Calculated properties

Pt7NiGe3Si5 in Pm, +2.4% biaxial strain in the (001) plane, other dimensions held by GGA-PBEsol -> near-Fermi-level density of states (DOS, window half-width ≈ 0.4 eV) 0.290 states/eV per atom, E$_{strain}$ 20.08 meV per atom, direction-averaged in-plane stress σ$_{ip}$ (positive for tension) 8.513 GPa
monoclinic cobalt nickel silicide (CoNi$_3$Si$_8$) in C2/m by GGA-PBEsol -> near-Fermi-level density of states (DOS, window half-width ≈ 0.4 eV) 0.193 states/eV per atom
orthorhombic intermetallic TaNb$_2$Co$_8$Ni in Pmm2 by GGA-PBEsol (remark: doubtful) -> near-Fermi-level density of states (DOS, window half-width ≈ 0.4 eV) 0.903 states/eV per atom, spin polarisation near the Fermi level -32.43 %
MgCo6P4 in P-6m2 by GGA-PBEsol -> near-Fermi-level density of states (DOS, window half-width ≈ 0.4 eV) 0.571 states/eV per atom
TiHf2NbO8 in Cmm2 by GGA-PBEsol -> near-Fermi-level density of states (DOS, window half-width ≈ 0.4 eV) 0.402 states/eV per atom, spin polarisation near the Fermi level 48.09 %, largest atomic spin magnetic moment 0.446 Bohr magnetons
tetragonal bismuth titanium aluminum oxide (Bi$_3$TiAl$_2$O$_9$) in P4/mmm by WC (remark: doubtful) -> near-Fermi-level density of states (DOS, window half-width ≈ 0.4 eV) 0.181 states/eV per atom
trigonal ordered Hf$_{1.5}$Zr$_{0.5}$NbN$_3$ in P3m1, +2.4% (0001) biaxial strain, out-of-plane dimension fixed by GGA-PBE -> near-Fermi-level density of states (DOS, window half-width ≈ 0.4 eV) 0.410 states/eV per atom, direction-averaged in-plane stress σ$_{ip}$ (positive for tension) 13.32 GPa
SmBCO (Sm123), (001) biaxial strain, ε = -1.2% by GGA-PBEsol -> near-Fermi-level density of states (DOS, window half-width ≈ 0.4 eV) 0.632 states/eV per atom, spin polarisation near the Fermi level 56.01 %, direction-averaged in-plane stress σ$_{ip}$ (positive for tension) -3.890 GPa
hexagonal hafnium zirconium nitride (HfZr$_2$N$_3$) in P$\bar{6}$m2, +1% (0001) biaxial strain, out-of-plane dimension fixed by RPBE -> near-Fermi-level density of states (DOS, window half-width ≈ 0.4 eV) 0.249 states/eV per atom
rhombohedral lithium magnesium manganese oxide (LiMg$_2$Mn$_3$O$_8$) in R3m, at 15 gigapascals by r²SCAN -> near-Fermi-level density of states (DOS, window half-width ≈ 0.4 eV) 0.177 states/eV per atom, spin polarisation near the Fermi level -87.30 %, largest atomic spin magnetic moment 2.505 Bohr magnetons
Janus PtSSe in P3m1, P3m1 order with 100% unlike pairs by r²SCAN -> near-Fermi-level density of states (DOS, window half-width ≈ 0.4 eV) 0.145 states/eV per atom
ZnNi$_2$O$_4$ spinel by GGA-PBEsol (remark: doubtful: the average over energy may be far from the value at the Fermi level itself, and can even change the other way) -> near-Fermi-level density of states (DOS, window half-width ≈ 0.4 eV) 0.537 states/eV per atom, spin polarisation near the Fermi level 81.12 %